Simulation summary

r²SCAN molecular dynamics run on p(2×2)-reconstructed Si(100) (initially bare, buckled dimers) after an uptake of 10.2 Cl atoms nm⁻², one impact of a neutral 25 eV Xe atom, incident along the normal, aimed at a point 0.1 Å from the highest Si atom, on a line that passes 1.85 Å from Cl 1.0 Å above the top and 0.10 Å from Si at the top, slab at 0 K (remark: not checked against measurements; one trajectory, not a mean) finished: kinetic energy retained by the reflected xenon = 1.44 eV, E_out/E_in for reflected Xe = 5.7 %, outgoing angle of the reflected xenon atom with respect to the surface normal = 17 °, lab-frame scattering angle of reflected Xe w.r.t. its incident direction = 163 °
r²SCAN molecular dynamics run on (2×1)-reconstructed Si₀.₅Ge₀.₅(100) surface with every dimer atom capped by a single Cl, one impact of a neutral 25 eV Xe atom, incident along the normal, on a line that passes 0.53 Å from Cl 2.0 Å above the top and 1.22 Å from Ge at the top, slab at 0 K (remark: not checked against measurements; the slab is thin for this impact; one trajectory, not a mean) finished: kinetic energy retained by the reflected xenon = 1.99 eV, E_out/E_in for reflected Xe = 7.9 %, outgoing angle of the reflected xenon atom with respect to the surface normal = 13 °, lab-frame scattering angle of reflected Xe w.r.t. its incident direction = 167 °